Calculated properties

With PBE0, we obtain for Hg₄BeSe₅ (I4̄, no. 82) (-2% (001) biaxial strain) a calculated lowest direct band-gap energy E_dir of 1.143 eV.

Calculations on NaBiSe2 (R-3m) with LC-ωPBE yield a calculated lowest direct band-gap energy E_dir of 6.093 eV.

With HSE06 hybrid DFT, we obtain for AlZn₂KO₄ (I4̄2m, no. 121) a calculated lowest direct band-gap energy E_dir of 3.892 eV and a reciprocal of the direction-averaged inverse hole effective mass of 2.647 mₑ.

With HSE06 hybrid DFT, we obtain for Ga₅InP₆ (P3m1, no. 156) a calculated lowest direct band-gap energy E_dir of 1.723 eV and a reciprocal of the direction-averaged inverse hole effective mass of 0.332 mₑ.